Formula & Space group & System & Method & Result & expt. \\
\hline
hexagonal AgLiNaSb & P6₃mc & - & PBEsol0 & computed min. direct gap 1.027 eV & - \\
anatase-type O₂Sn & - & - & HSE & computed min. direct gap 3.808 eV & O2Sn (rutile, P42/mnm): band gap = 3.7 eV \\
CdZn3S3Te & Cm & +1.5% uniaxial strain along [100] & HSE & computed min. direct gap 1.153 eV; E_strain 1.122 meV atom⁻¹; stress along the uniaxial loading direction (positive for tension) 1.035 GPa & - \\
cubic O₂Zn & Pa3̄ & - & RS-DDH & computed min. direct gap 5.580 eV & - \\